compound	symmetry	system	theory	remark	surface energy per unit area [J/m2]
MnFe2Co2(001) slab	C2/m	4.5 Å film	PET-OMat-S (machine-learned potential)	-	2.75
GeSc2Te4	I-4m2	(100) surface, 5.8 Å film	PBE	doubtful: it includes the strain energy of another functional's geometry	0.14
TaSi2	I4/mmm	(001) surface, 8.2 Å film	PBE	doubtful: it includes the strain energy of another functional's geometry	1.96
S(001) slab	Pm-3m	5.1 Å film	MACE-MPA-0 (machine-learned potential)	-	-0.05
SiCO4	C2221	(110) surface, 4.4 Å film	PBE+D3(BJ)	doubtful: it includes the strain energy of another functional's geometry	0.64
In2AlPAs2(010) slab	Cm	6.3 Å film	r²SCAN	doubtful: it includes the strain energy of another functional's geometry	0.75
PtPd2(001) slab	I4/mmm	17.8 Å film	r²SCAN	-	1.75
InAlPSb(11-20) slab	R3m	10.8 Å film	SevenNet-l3i5 (machine-learned potential)	-	0.54